Calculated properties

When Ga on Zn's site next to a vacancy of In in InGaZnO4 (P2/m) (with its cations ordered, on the In site with 6 O neighbours at a mean 2.19 Å, net spin 2 μB at charge +2 and 1 μB at charge +1) is calculated with HISS (remark: the same atoms are lower as another defect; such values missed their lab check), the free-to-bound emission linewidth at 0 K (electron capture in charge state +2) is 0.53 eV.